Calculated properties

F/Si(100)-(2×1) (1 ML, one F per dimer atom), O atom (in OH; bonded to H, and to Si of the surface; donating an H bond to O) of reacted H2O2 (split into 2 × OH (on Si)), adsorbed at an areal density of 0.85/nm²
functional: r2SCAN on r2SCAN+rVV10 geometries
remark: other products may be lower
Bader charge of O (ground state): -1.48 e
Bader charge of O (with the core hole, counting its charge): -0.85 e
adsorbate's gain of Bader electrons with the core hole (which overstates the charge transfer): 0.25

an O vacancy near the interface of HfO2/SiO2 on Si(001), 0.1 Å into the amorphous HfO2 from interface 2, the first interface of SiO2 with HfO2, at a site bonded to 2 Hf + 1 Si
functional: DFT (r2SCAN)
remark: one site in one model; one charge is only metastable; the glass itself may hold the carrier; a nearby site is lower; a lower state of another sort isn't counted; the defect moves or rebonds away from this site; not converged with the cell's size; the same calculation in HSE06 missed its lab check
transition level above valence band of Si (+1/0): -0.55 eV

the reaction Ir(acac)(CO)2* → Ir(CH3C(O)CC(CH3)O)(CO)2* + H* on Ir(111) precovered with 2.5 acac per nm², 1.61 nm² cell, acac: acetylacetonate
functional: harmonic transition-state theory on r2SCAN+rVV10//rev-vdW-DF2
remark: the same calculation in rev-vdW-DF2 missed its lab check on clean surfaces' barriers; may be too fast, as any rise to the separated fragments isn't counted
log10 of the forward rate constant in s⁻¹ (200 °C): 6.2
log10 of the forward rate constant in s⁻¹ (300 °C): 7.2
log10 of the forward rate constant in s⁻¹ (400 °C): 7.9
log10 of the reaction probability per collision from the gas (300 °C, if the layer doesn't block it): 0.0

reaction SnFI2(g) + e⁻ → SnFI(g) + I⁻(g)
functional: ωB97M-V//ωB97X-D3(BJ)
remark: not checked against measurements
thermochemical threshold energy at 0 K: -2.17 eV

an isolated pair of neutral Na and Ti atoms, lowest electronic state found, relative to the separate atoms
functional: scalar-relativistic CCSD(T)
remark: not checked against measurements
interaction energy (0.125 Å apart): 11902.6 eV
interaction energy (0.15 Å apart): 8658.4 eV
interaction energy (0.2 Å apart): 4964.7 eV
interaction energy (0.25 Å apart): 3103.2 eV
interaction energy (0.3 Å apart): 2090.2 eV
interaction energy (0.35 Å apart): 1490.4 eV

process e⁻ + TaF5(NH3) → TaF5⁻ + NH3 (DEA, gas phase)
functional: PBE0-D3(BJ)//ωB97X-D3(BJ)
remark: not checked against measurements
thermochemical threshold energy at 0 K: 0.17 eV

monoclinic Ga2O3, vacancy on the Ga sublattice, charge -2, spin 1/2, on the Ga site with 4 O at a mean 1.84 Å, about Cs symmetry, nucleus: Ga with 6 O at 1.92 to 2.05 Å, part of the defect, 3.64 Å from the atom with the most spin
functional: r2SCAN on HSE06 geometries
remark: the state is in doubt; the isotropic part lacks core polarization; in a test radical the isotropic part was over 25% off the all-electron value
isotropic ⁶⁹Ga hyperfine coupling a: -3.14 MHz
axial ⁶⁹Ga hyperfine coupling b (A∥ = a + 2b): 0.42 MHz

ZnInGaO4 (R3m, rhombohedral), Al substitutional on Zn
functional: DFT (r2SCAN)
distance from the Al atom to its nearest neighbour, O (charge +1): 1.82 Å
displacement of the Al atom from the lattice site (charge +1): 0.07 Å

TiN (Fm-3m, cubic)
functional: DFT (r2SCAN)
remark: not checked against measurements
bulk ballistic conductance per area at 300 K (along [001]): 1.13 ×10¹⁵ S/m²

gas-phase reaction Al(N(CH3)2)2(dmap) → Al(CH3N(CH3)CH2CH(CH2)O)(N(CH3)2) + HN(CH3)2, dmap: 1-dimethylamino-2-propoxide
functional: transition-state theory on ωB97M(2)//PBE0-D3(BJ) with Lindemann falloff
remark: the same calculation in ωB97M-V missed its lab check on main-group rates
log10 of the rate constant in s⁻¹ (300 °C, in 100 Pa of N2): -7.6

gaseous GeMe3(dmae), name: (2-dimethylaminoethoxy)trimethylgermane
functional: PBE0-D3(BJ)//ωB97X-D3(BJ)
remark: not checked against measurements
vertical ionization energy: 7.99 eV
adiabatic ionization energy: 7.00 eV

single Ru impurity on a subsurface Co site 4.0 Å deep in ferromagnetic Co(0001)
functional: BEEF-vdW on rescaled rev-vdW-DF2 geometries
remark: the same calculation in rev-vdW-DF2 missed its lab check on pure metals
substitution energy (Ru taken from solid Ru, Co returned to ferromagnetic solid Co): 0.70 eV

gas-phase ion-pair formation e⁻ + Sn(CH2Ph)Cl3 → SnCl3⁻ + CH2Ph⁺ + e⁻
functional: ωB97M-V//ωB97X-D3(BJ)
remark: not checked against measurements
thermochemical threshold energy at 0 K: 5.50 eV

a-InGaZnO (In:Ga:Zn = 1:3:2), O atom (bonded to 2 Ga and 2 Zn at 1.87 to 2.27 Å), defect-free quenched configuration #2
functional: DFT (r2SCAN)
remark: such values missed their lab check; a learned potential made the glass; the sign means little, as η is near 1
quadrupole coupling C_Q of ¹⁷O: 3.51 MHz
field-gradient asymmetry η: 0.92

the gas-phase dissociative ionization e⁻ + SO2Br2 → SO2Br + Br⁺ + 2 e⁻
functional: CCSD(T)//ωB97X-D3(BJ)
remark: not checked against measurements
thermochemical threshold energy at 0 K: 13.48 eV

amorphous HfO2 with 6.7 OH per nm², reaction O-H* + Hf(OtBu)4 → O-Hf(OtBu)3* + tBuOH (Hf(OtBu)4 = tetrakis(tert-butoxo)hafnium) at a full inhibitor layer of bis(dimethylamino)dimethylsilane (bound by SiMe2(NMe2)2 + H* → SiC4H12N* + C2H7N; 1.7 per nm²), less one molecule per cell,, 1.19 nm² cell
functional: optB88-vdW//r2SCAN+rVV10
remark: not checked against measurements; one patch of a glass that a learned potential made
transition-state energy (relative to the separated reactants): -1.28 eV
shift of the transition-state energy by the inhibitor (inhibited less uninhibited surface, each at its best site): 0.77 eV
reaction energy (from the separated reactants to the adsorbed products): -1.63 eV
reaction energy (from the separated reactants to the separated products): -1.16 eV